Computed values

[r2SCAN meta-GGA] Zr2AuCu in P4/mmm: ρλ along the c-axis = 9.011 10⁻¹⁶ Ω m²
[DFT (PBEsol)] V2TaSi2 in P4/mbm: calculated E_gap = 0.0 eV